DFT results

C12H20Cl8N2Ni3O2 in P-1 | r2SCAN+rVV10 | average electron effective mass 31.00 m0
O7SrTi2Zn2 in Imm2 | r²SCAN | average electron effective mass 3.70 m0
Na2CrTi2S6 in C2/m | r²SCAN | average electron effective mass 1.00 m0
Ca2O6VZr in P21/c | r2SCAN+U | average electron effective mass 1.30 m0